With LAK on r²SCAN geometries, we obtain for an In atom (bonded to 6 O; 3.95 Å from the defect) at an O vacancy holding one H (charge -1; as H on metal; the missing O was bonded to 2 Ga and 1 Zn; nearest metals Zn at 1.6 Å, Ga at 1.8 Å, Ga at 1.9 Å, Zn at 3.2 Å and In at 3.3 Å) in amorphous InGaZnO4 (remark: such values missed their lab check, which had only other elements; a learned potential made the glass; it may ionize in a larger cell; metals trap two of the electrons, and in HSE06 such forms are almost never as stable as charge +1) a quadrupole coupling C_Q of ¹¹⁵In of -214 MHz. With r2SCAN, we obtain for an In atom (bonded to 6 O; to 5 O without the defect; 2.54 Å from the defect) at interstitial H (charge +1; as a hydroxyl; nearest metals In at 2.5 Å, In at 2.7 Å, In at 2.7 Å, In at 2.7 Å and Zn at 2.7 Å) in amorphous 2:2:1 indium-gallium-zinc oxide (remark: such values missed their lab check, which had only other elements; a learned potential made the glass; includes a lasting rearrangement of the glass) a quadrupole coupling C_Q of ¹¹⁵In of 300 MHz and a field-gradient asymmetry η of 0.46. With LAK on r²SCAN geometries, we obtain for an In atom (bonded to 5 O at 2.04 to 2.23 Å) in amorphous In-Ga oxide (In:Ga = 1:1) (defect-free, quenched sample 1) (remark: such values missed their lab check, which had only other elements; a learned potential made the glass) a quadrupole coupling C_Q of ¹¹⁵In of 180 MHz. With LAK on r²SCAN geometries, we obtain for an In atom (bonded to 5 O at 2.05 to 2.40 Å) in glassy In2O3 (quenched, defect-free, sample ID 2) (remark: such values missed their lab check, which had only other elements; a learned potential made the glass; the sign means little, as η is near 1) a quadrupole coupling C_Q of ¹¹⁵In of -219 MHz. Calculations on an In atom (bonded to 5 O and 1 H; to 6 O without the defect; 2.01 Å from the defect) at an O vacancy holding one H (charge -1; as H on metal; the missing O was bonded to 3 In; nearest metals In at 2.1 Å, In at 2.2 Å, In at 2.4 Å, Ga at 2.9 Å and In at 3.5 Å) in amorphous In-Ga-Zn oxide (In:Ga:Zn = 10:1:1) with LAK on r²SCAN geometries (remark: such values missed their lab check, which had only other elements; a learned potential made the glass; it may ionize in a larger cell; metals trap two of the electrons, and in HSE06 such forms are almost never as stable as charge +1; includes a lasting rearrangement of the glass) yield a quadrupole coupling C_Q of ¹¹⁵In of 63 MHz. With LAK on r²SCAN geometries, we obtain for an In atom (bonded to 5 O; 3.89 Å from the defect) at an O vacancy (charge 0; the missing O was bonded to 2 In and 1 Ga; nearest metals Ga at 1.6 Å, In at 1.9 Å, In at 2.6 Å, In at 3.5 Å and In at 3.7 Å) in amorphous 3:1:1 indium-gallium-zinc oxide (remark: such values missed their lab check, which had only other elements; a learned potential made the glass; it may ionize in a larger cell) a quadrupole coupling C_Q of ¹¹⁵In of 135 MHz. With LAK on r²SCAN geometries, we obtain for an In atom (bonded to 6 O; 2.82 Å from the defect) at interstitial H (charge +1; as a hydroxyl; nearest metals In at 2.6 Å, In at 2.6 Å, Ga at 2.8 Å, In at 2.8 Å and In at 3.2 Å) in indium gallium oxide (amorphous, 3 In per 1 Ga) (remark: such values missed their lab check, which had only other elements; a learned potential made the glass; includes a lasting rearrangement of the glass) a quadrupole coupling C_Q of ¹¹⁵In of 264 MHz. With LAK on r²SCAN geometries, we obtain for an In atom (bonded to 5 O and 1 H; to 6 O without the defect; 1.88 Å from the defect) at interstitial H (charge -1; as H on metal; nearest metals Zn at 1.8 Å, In at 1.9 Å, Zn at 2.5 Å, In at 2.7 Å and Ga at 3.3 Å) in amorphous In-Ga-Zn oxide (In:Ga:Zn = 3:1:2) (remark: such values missed their lab check, which had only other elements; a learned potential made the glass; usually not the lowest form at this charge; includes a lasting rearrangement of the glass) a quadrupole coupling C_Q of ¹¹⁵In of 151 MHz.